Simulation summary

Compound & Space group & System & Method & Result \\
\hline
Hf$_2$C & No. 164 & - & r2SCAN & mean atoms-in-molecules (AIM) basin volume for Hf 17.7 Å³; mean atoms-in-molecules (AIM) basin volume for C 14.0 Å³ \\
Hf3Mn2Fe7 & R-3m & - & r2SCAN & shear modulus 80.4 GPa; modulus of elasticity 201 GPa; transverse contraction ratio 0.25; density 10.1 g/cm^3; bulk modulus under hydrostatic loading 133 GPa; Ranganathan–Ostoja-Starzewski anisotropy index 0.21 \\
MoGd$_2$O$_6$ & No. 142 & - & r2SCAN & bulk elastic modulus 120 GPa \\
Y2CoPdGe4 & Amm2 & - & r2SCAN & number of electrons in occupied 4d states per Y atom 2.1; barycentre of the filled part of the Y 4d band referenced to the Fermi energy -2.64 eV; number of electrons in occupied 3d states per Co atom 8.0; barycentre of the filled part of the Co 3d band referenced to the Fermi energy -1.73 eV; number of electrons in occupied 4d states per Pd atom 9.2; barycentre of the filled part of the Pd 4d band referenced to the Fermi energy -4.21 eV \\
Pt$_3$Sr$_2$ & No. 64 & - & r2SCAN & elastic modulus c$_{11}$ 170 GPa; elastic modulus c$_{12}$ 62.3 GPa; elastic modulus c$_{13}$ 74.7 GPa; elastic modulus c$_{22}$ 110 GPa; elastic modulus c$_{23}$ 72.1 GPa; elastic modulus c$_{33}$ 127 GPa \\
TlLiO & No. 166 & - & r2SCAN+rVV10 & splitting of the top two valence bands 0.51 eV \\
Au$_4$Ca$_4$Sr$_3$ & No. 71 & - & r2SCAN & D(E$_F$) with spin-orbit interaction 0.73 per eV per atom \\
Pt$_3$Mn$_2$Sc & No. 12 & - & r2SCAN & heat of formation -0.91 eV/atom \\
NiInTaSe3 & P21/m & - & r2SCAN & interband part of Im ε(ω) at a photon energy of 3 eV 12; interband part of Im ε(ω) at a photon energy of 5 eV 8.9 \\
BiInTi$_4$ & No. 65 & - & r2SCAN & interband part of Im ε(ω) at a photon energy of 3 eV 16; interband part of Im ε(ω) at a photon energy of 5 eV 10 \\
Cr$_3$K$_2$As$_3$ & No. 38 & - & r2SCAN & Bader partial charge averaged over K sites 0.78 e; Bader partial charge averaged over Cr sites 0.68 e; Bader partial charge averaged over As sites -1.20 e \\
Y4AlSi4 & C2/m & - & r2SCAN & elastic modulus c$_{44}$ 80.4 GPa; elastic modulus c$_{55}$ 51.6 GPa; elastic modulus c$_{66}$ 68.9 GPa; elastic modulus c$_{15}$ 0.2 GPa; elastic modulus c$_{25}$ -0.1 GPa; elastic modulus c$_{35}$ 10.6 GPa \\
VLuO$_3$ & No. 62 & - & r2SCAN+U & electron effective mass 4.20 m_0 \\
NbFe$_2$MgO$_6$ & No. 1 & - & r2SCAN+U & energy above the convex hull 24 meV atom⁻¹; density 4.99 g/cm^3 \\
Hf8Al & I4/mmm & - & r2SCAN & number of interstitial electrons per formula unit 0.08 \\
RhCs$_2$Br$_2$F$_4$ & No. 139 & - & r2SCAN+rVV10 & m$_e$* along c 42 m_0 \\
VFeMgO$_4$ & No. 76 & - & r2SCAN+U & local magnetic moment on Fe 3.97 μB; local magnetic moment on V -1.48 μB \\
Hg$_2$Rb$_3$F$_7$ & No. 139 & - & r2SCAN & electron effective mass m$_n$* (density of states) 0.55 m_0; 300 K effective density of conduction-band states N$_C$ 1e+19 per cm³; gap to the next-higher conduction band 1.24 eV; hole effective mass m$_h$* 1.5 m_0; hole DOS effective mass 6.0 m_0; N$_v$ at 300 K 3.7e+20 per cm³ \\
GaAcSrS$_4$ & No. 11 & - & r2SCAN+rVV10 & number of electrons in occupied 4s states per Ga atom 0.9; mean energy of the filled gallium 4s states measured from the valence band edge -8.00 eV; number of electrons in occupied 4p states per Ga atom 1.8; number of electrons in occupied 6d states per Ac atom 1.7; number of electrons in occupied 5f states per Ac atom 0.5; mean energy of the filled actinium 5f states measured from the valence band edge -3.09 eV \\
IrCo$_5$ & No. 65 & - & r2SCAN & resistivity–mean free path product along the worst axis 7.93 ×10⁻¹⁶ Ω m²; spin polarization of the current 20 % \\
CuZr$_4$C$_2$N & No. 166 & - & r2SCAN & interband part of Im ε(ω) at a photon energy of 0.5 eV 50; interband part of Im ε(ω) at a photon energy of 0.75 eV 30; interband part of Im ε(ω) at a photon energy of 1 eV 14; interband part of Im ε(ω) at a photon energy of 1.25 eV 20; interband part of Im ε(ω) at a photon energy of 1.5 eV 18; interband part of Im ε(ω) at a photon energy of 2 eV 17 \\
Ge$_5$F$_{12}$ & No. 14 & - & r2SCAN+rVV10 & number of electrons in occupied 4s states per Ge atom 1.5; mean energy of the filled germanium 4s states measured from the valence band edge -4.03 eV; number of electrons in occupied 4p states per Ge atom 0.9; mean energy of the filled germanium 4p states measured from the valence band edge -3.89 eV; number of electrons in occupied 2p states per F atom 5.6; mean energy of the filled fluorine 2p states measured from the valence band edge -3.97 eV \\
KHAs$_2$O$_6$ & No. 14 & - & r2SCAN & number of electrons in occupied 4p states per As atom 1.2; mean energy of the filled arsenic 4p states measured from the valence band edge -5.13 eV; number of electrons in occupied 2p states per O atom 5.0; mean energy of the filled oxygen 2p states measured from the valence band edge -2.39 eV \\
SnMo$_3$N & No. 221 & 119Sn Mössbauer spectrum & r2SCAN & isomer shift (IS) at the Sn site relative to CaSnO$_3$ or SnO$_2$ 1.24 mm/s; QS(Sn) 0.00 mm/s \\
AlZnZr$_4$ & No. 97 & - & r2SCAN & color coordinate L* 83; a* -4; b* coordinate in CIELAB colour space 2; chroma C* 4 \\
NbLa$_2$BaN$_4$ & No. 63 & - & r2SCAN & ħω_p (intraband, unscreened) 2.58 eV; lowest principal unscreened plasma frequency 2.02 eV; energy of the lowest-lying plasmon 1.41 eV; extent of the optically clear region above the plasmon energy 0.00 eV; solar absorptance of an opaque sample 71 %; T$_{lum}$ (film thickness 10 nm) 83 % \\
Pd$_3$Hf$_2$ & No. 12 & - & r2SCAN & resistivity–mean free path product along the worst axis 22.3 ×10⁻¹⁶ Ω m² \\
InZrSc$_2$N & No. 123 & - & r2SCAN & heat of formation -1.17 eV/atom \\
C7H10F6O4 & C2/c & - & r2SCAN+rVV10 & number of electrons in occupied 2p states per F atom 5.3; mean energy of the filled fluorine 2p states measured from the valence band edge -5.20 eV \\
IrRhMg$_4$Si$_2$ & No. 187 & - & r2SCAN & bulk elastic modulus 108 GPa \\
Ga$_4$Ru$_2$La$_3$ & No. 12 & - & r2SCAN & ω$_p$ 2.63 eV; Fermi velocity v$_F$ (rms) 3.75 ×10⁵ m/s; ρλ 27.9 ×10⁻¹⁶ Ω m²; plasma frequency along the direction where it is lowest 2.09 eV; largest principal plasma frequency 3.35 eV; best-axis ρλ 18.0 ×10⁻¹⁶ Ω m² \\
AuNb4Te8 & R-3m & - & r2SCAN+rVV10 & Bader partial charge averaged over Au sites -0.17 e; Bader partial charge averaged over Nb sites 1.19 e; Bader partial charge averaged over Te sites -0.57 e \\